First-principles data

AgCd3Sc8 (C2/m); r2SCAN; average distance between Cd and its 12 nearest neighbours 3.137 Å; average distance between Ag and its 12 nearest neighbours 3.121 Å
Pd4Cd2Ag3 (Immm); r2SCAN; average distance between Cd and its 12 nearest neighbours 2.882 Å
Mg5CdGa2 (Amm2); PBEsol; average distance between Cd and its 12 nearest neighbours 3.115 Å